Calculated properties

Crystal, Space group, Case, Method, Result, observed
Na2NiFeO4, "I-4, No. 82", -, r2SCAN+U, density 3.56 g/cm³; energy above the convex hull of competing phases 92 meV atom⁻¹, -
KGa3, I-4m2, -, PBE, density 4.10 g/cm³; cohesive energy Ec 2.36 eV atom⁻¹, -
TiTaC2, R-3m, -, r²SCAN, density 9.86 g/cm³; energy above the convex hull of competing phases 10 meV atom⁻¹; cohesive energy Ec 7.86 eV atom⁻¹; density of states at the Fermi level 0.28 per eV per atom, -
spinel Lu2MgS4, -, -, r2SCAN+rVV10, density 5.14 g/cm³; energy above the convex hull of competing phases -6 meV atom⁻¹; cohesive energy Ec 5.49 eV atom⁻¹, -
NaCaP, "F-43m, No. 216", -, r²SCAN, density 2.03 g/cm³; energy above the convex hull of competing phases -47 meV atom⁻¹; cohesive energy Ec 3.19 eV atom⁻¹, -
KHoBeF6, P21/m, -, r2SCAN+rVV10, density 4.78 g/cm³; energy above the convex hull of competing phases -22 meV atom⁻¹, -
CsAgCl2, Fddd, -, PBE, density 3.74 g/cm³; energy above the convex hull of competing phases 11 meV atom⁻¹; cohesive energy Ec 2.78 eV atom⁻¹, -
KAuBr4, "P2_1/c, No. 14", -, r²SCAN, density 4.66 g/cm³; energy above the convex hull of competing phases -33 meV atom⁻¹; cohesive energy Ec 2.46 eV atom⁻¹, -
K3BiBr6, P21/c, -, r2SCAN+rVV10, density 3.80 g/cm³; cohesive energy Ec 2.96 eV atom⁻¹, -
Ti2RuH2, "I4/mmm, No. 139", -, r²SCAN, density 6.53 g/cm³; energy above the convex hull of competing phases 66 meV atom⁻¹; density of states at the Fermi level 0.29 per eV per atom, -
Ba(BF4)2 (barium tetrafluoroborate), "C2/m, No. 12", -, r²SCAN, density 3.72 g/cm³; energy above the convex hull of competing phases -87 meV atom⁻¹; cohesive energy Ec 5.45 eV atom⁻¹, -
Rb2O2, Immm, -, r²SCAN, density 3.81 g/cm³; energy above the convex hull of competing phases -96 meV atom⁻¹; cohesive energy Ec 2.92 eV atom⁻¹, density = 3.65 g/cm³ (orthorhombic)
Pb6As2S9, P-3, -, r²SCAN, density 6.00 g/cm³; cohesive energy Ec 3.36 eV atom⁻¹, -
Li2Ba2BeSi5O14, "Cc, No. 9", -, r²SCAN, density 3.78 g/cm³; energy above the convex hull of competing phases 22 meV atom⁻¹; cohesive energy Ec 6.13 eV atom⁻¹, -
K3NaCaAs2, "P-4m2, No. 115", -, r²SCAN, density 2.68 g/cm³; energy above the convex hull of competing phases 233 meV atom⁻¹; cohesive energy Ec 2.14 eV atom⁻¹, -
NbVNi, Cmcm, -, PBE, density 7.95 g/cm³; energy above the convex hull of competing phases 27 meV atom⁻¹; cohesive energy Ec 5.87 eV atom⁻¹; density of states at the Fermi level 1.68 per eV per atom, -
Na3AuNb2O4, "R-3m, No. 166", -, r²SCAN, density 6.84 g/cm³; energy above the convex hull of competing phases 52 meV atom⁻¹; cohesive energy Ec 5.08 eV atom⁻¹; density of states at the Fermi level 0.06 per eV per atom, -
antiperovskite Sr3SbN, Pm-3m, -, PBE, density 4.69 g/cm³; energy above the convex hull of competing phases -143 meV atom⁻¹; cohesive energy Ec 3.49 eV atom⁻¹, -
K2S2O7, Imm2, -, r²SCAN, density 2.35 g/cm³; energy above the convex hull of competing phases 61 meV atom⁻¹; cohesive energy Ec 4.25 eV atom⁻¹, "K2S2O7 (monoclinic, C2/c): density = 2.512 g/cm³"
Be3Cd2Si5P10, "C2, No. 5", -, PBE, density 3.12 g/cm³; cohesive energy Ec 3.79 eV atom⁻¹, -
TaICl3, "Immm, No. 71", -, r2SCAN+rVV10, density 4.92 g/cm³; cohesive energy Ec 4.10 eV atom⁻¹, -
NaCo2F6, "C2, No. 5", -, r2SCAN+U, density 3.81 g/cm³; energy above the convex hull of competing phases 16 meV atom⁻¹, -
PrGa2, "P6/mmm, No. 191", no spin, PBE, density 6.69 g/cm³; density of states at the Fermi level 0.45 per eV per atom, -
As4TeSe5, "Cm, No. 8", -, r2SCAN+rVV10, density 4.79 g/cm³; energy above the convex hull of competing phases 35 meV atom⁻¹; cohesive energy Ec 2.91 eV atom⁻¹, -